Simulation summary

Q: What does DFT-r2SCAN give for a single oxygen vacancy near the interface between (100)-oriented orthorhombic HfO2 and the amorphous SiO2 beneath it (3.0 Å into the orthorhombic HfO2 from interface 1, total charge +1, reaction: H in the O vacancy → the vacancy + H on a nearby anion) (remark: one path at one site in one model; not checked against measurements)?
A: The forward barrier is 3.05 eV, the reverse barrier is 1.09 eV and the reaction energy (final less initial state) is 1.96 eV.